{"compound": "CaScSn6", "space_group": "P4/mmm", "system": "Hf substituting for Ca, 1 in 4", "method": "rMS-RPBEl", "density of states within about 0.4 eV of the Fermi level [states/eV per atom]": 0.492}
{"compound": "NiCsC2N2Br", "space_group": "I4/mmm", "method": "SevenNet-0 (machine-learned potential)", "formation energy [eV/atom]": -0.36}
{"compound": "AgPt2Mo", "space_group": "P4/mmm", "system": "(110)-oriented surface, d_slab = 3.9 Å", "method": "PBEsol+DMFT", "computed band gap [eV]": 0.00}
{"compound": "Zn4HgSTe4", "space_group": "Cm", "system": "neutral Zn self-interstitial (Zn_i), periodic cell with 30 atoms", "method": "DFT (r2SCAN)", "largest shift of a host atom [Å]": 2.467}